r2SCAN molecular dynamics gives the recoil ejection of H from the surface of rearranged form of amorphous HfO2 with F, then modified (added HF: 5.0 per nm²) (1.19 nm² slab at 0 K, H launched at 6.498 eV along the outward normal from 2.36 Å below the top atom, 1 bond to substrate F, single run) (remark: a learned potential made the glass) a kinetic energy of H along the surface normal at t = 1.56 fs of 5.65 eV, a kinetic energy of H along the surface normal at t = 3.36 fs of 3.36 eV, a kinetic energy of H along the surface normal at t = 5.95 fs of 1.17 eV, a kinetic energy of H along the surface normal at t = 10.57 fs of 0.36 eV, a kinetic energy of H along the surface normal at t = 17.32 fs of 0.21 eV and a kinetic energy of H along the surface normal at t = 26.3 fs of 0.16 eV.